Simulation summary

* 1T-HfS2 (P-3m1), sheet, 1 layer: MS2 (remark: doubtful: it includes the strain energy of another functional's geometry) E_f -1.7 eV atom⁻¹
* ZrNbSn (I4/mmm): PBEsol E_f -0.5 eV atom⁻¹
* Y-Rh-Ga compound YRhGa (Pnma): r2SCAN E_f -1.0 eV atom⁻¹
* V-Mn-Al compound VMnAl₂ (F-43m): r²SCAN+rVV10 E_f -0.2 eV atom⁻¹